{"formula": "Hf2NbSe2Te4", "sg": "P3m1", "xc": "rVV10", "average DOS within approximately ±0.2 eV of the Fermi level [states/eV per atom]": 0.427}